DFT results

Hf on the Nb site in orthorhombic ScNbO₄ in #30 (1 in 4) was studied in GGA-PBEsol, where its total spin moment ms of the cell equals 1 Bohr magnetons and its largest on-site spin moment equals 0.189 Bohr magnetons.
Bi on the Te site in tetragonal USbTe in #129 (1 in 8) was studied in HSE, where its total spin moment ms of the cell equals 21.02 Bohr magnetons and its largest on-site spin moment equals 2.687 Bohr magnetons.